First-principles data

Ba3 Hf3 P4 Sb2 (space group #2) by GGA-PBEsol → bulk elastic modulus 67 GPa
VMoIrRh (space group Pmmm) by HSE → bulk elastic modulus 309 GPa
C1 Mg1 Ta3 (space group #221) by DFT-LDA → bulk elastic modulus 207 GPa
Mo2RhNi (space group I4/mmm) by PET-OMat-S (machine-learned potential) → bulk elastic modulus 242 GPa
Al1 As3 Ga4 Sb2 (space group #8) by GGA-PBEsol → bulk elastic modulus 62 GPa
Co1 Fe2 Mn1 (space group #166) by GGA-PBEsol (remark: doubtful) → bulk elastic modulus 224 GPa
Au1 Ta4 (space group #87) by GGA-PBEsol → bulk elastic modulus 210 GPa
Cu1 V2 Zn1 (space group #99) by PET-MAD-S 1.6 (machine-learned potential) → bulk elastic modulus 145 GPa
C5 Ta2 W3 (space group #38) by MACE-MPA-0 (machine-learned potential) → bulk elastic modulus 411 GPa
Ag1 Au1 Cs2 Te2 (space group #187) by DFT-LDA → bulk elastic modulus 34 GPa
Ag2 Cu3 Pt1 (space group #164) by GGA-PBEsol → bulk elastic modulus 164 GPa
Be2 Hg1 S1 Se2 (space group #36) by PBE0 → bulk elastic modulus 74 GPa
Ba2 Bi2 S5 (space group #12) by PET-OMAD-S (machine-learned potential) → bulk elastic modulus 50 GPa
Cd1 Hg4 Se4 Te1 (space group #119) by Stillinger-Weber (force field) → bulk elastic modulus 49 GPa
ZrSnO4 (space group I41md) by GGA-PBEsol → bulk elastic modulus 199 GPa
Ag1 Si3 Sr1 (space group #107) by GGA-PBEsol → bulk elastic modulus 81 GPa